Simulation summary

Task: estimate the r²SCAN+rVV10 result for the reaction Si2H6(g) + H* → SiH3* + SiH4(g) (exchange with a surface group; the two bonds swap partners) at a surface Ge atom next to Ge on H-covered Si(001)-2×1 (2.36 nm² cell) (remark: not checked against measurements).
Answer: forward reaction barrier from the adsorbed state 2.22 eV, ETS relative to separated reactants 1.89 eV, activation energy of the reverse reaction starting from the adsorbed products 2.50 eV and maximum uphill energy along the full pathway through desorption, from any state to any later one 2.22 eV

Task: estimate the rev-vdW-DF2//r²SCAN+rVV10 result for the etch step (*O)2Si(OH)2 + HF(g) + HF(g) → (*O)2SiF(OH) + HF(g) + H2O(g) (HF replacing OH, with a second HF as the proton's relay) on α-quartz SiO2(0001) with 9.7 geminal OH groups per nm² (lateral cell area of 1.44 nm²) (remark: r2SCAN+rVV10 missed its lab check on barriers).
Answer: intrinsic barrier from the adsorbed state 0.66 eV, transition state energy with respect to the separated reactants -0.24 eV, Ea,rev (from the adsorbed products) 0.97 eV and effective activation energy Ea,eff (largest uphill climb from any state to a later one, desorption included) 1.15 eV

Q: What does ωB97M-V//r²SCAN+rVV10 with a CCSD(T) cluster correction give for the etch step (*Ge)2(*GeH)Ge(SH) + HF(g) + HF(g) → (*Ge)2(*GeH)GeF + HF(g) + H2S(g) (HF replacing SH, with a second HF as the proton's relay) on half-SH, half-H terminated Ge(100)-(2×1) surface (one of each per dimer, every SH on the same side of the row) (at a site where one Ge atom starts bonded to S at 2.26, Ge at 2.45, Ge at 2.46, Ge at 2.50 Å, 1.28 nm² cell) (remark: r2SCAN+rVV10 missed its lab check on barriers)?
A: The intrinsic barrier from the adsorbed state is 1.06 eV, the transition state energy with respect to the separated reactants is 0.39 eV, the Ea,rev (from the adsorbed products) is 0.83 eV and the effective activation energy Ea,eff (largest uphill climb from any state to a later one, desorption included) is 1.06 eV.

Task: estimate the rev-vdW-DF2//r²SCAN+rVV10 result for the etch step H2O2(g) → H2O (near the surface, with no covalent bond to it) + O (on its neighbour Si and the site's own Si), with the surface's Si-Si (the named bond) parted (the first reaction of H2O2 near the Si-Si back bond of (*Si)3SiF) on Si(111) with a full layer of H, one on each top Si atom (lateral cell area of 1.15 nm²) (remark: r2SCAN+rVV10 missed its lab check on barriers; another bond may react more easily).
Answer: intrinsic barrier from the adsorbed state 0.62 eV, transition state energy with respect to the separated reactants 0.38 eV, energy barrier for the back reaction 4.94 eV and overall energy barrier (largest energy rise from any state to any later state) 0.62 eV

Q: What does r²SCAN+rVV10 give for the reaction C (second layer) + Si (top layer) → C (top layer) + Si (second layer) (direct exchange between the top two layers; the two bonded atoms swap places directly, with no adatom or vacancy to help) on Cl-passivated Si(001)-(2×1) with +3.0% biaxial in-plane strain (2.51 nm² slab cell) (remark: not checked against measurements)?
A: The activation energy is 2.41 eV and the reverse barrier height with respect to an intermediate is 1.30 eV.

Q: What does rev-vdW-DF2//r²SCAN+rVV10 give for the reaction O-H* + HfBr4 → O-HfBr3* + HBr (first ligand exchange) on OH-terminated α-Al2O3(0001) with a bridging-OH coverage of 15.3 per nm² (1.37 nm² slab cell) (remark: r2SCAN+rVV10 missed its lab check on barriers; a lower path may exist)?
A: The forward reaction barrier from the adsorbed state is 1.46 eV, the ETS relative to separated reactants is -0.95 eV and the activation energy of the reverse reaction starting from the adsorbed products is 0.92 eV.

Task: estimate the ωB97M-V//r²SCAN+rVV10 result for the reaction BuNH2 → C4H10N* + H* (by N-H scission, opening one of the surface's Si-N bonds; BuNH2 = butylamine) on a-Si3N4 with an areal density of 4.3 per nm² for NH2 and 4.3 per nm² for NH (lateral cell area: 1.16 nm²) (remark: r2SCAN+rVV10 missed its lab check on barriers; its edge-sharing tetrahedra may be unusually reactive; one patch of a glass that a learned potential made; the slab has a lower form).
Answer: transition-state energy relative to the adsorbed state 1.69 eV and ETS relative to the separated reactants 0.77 eV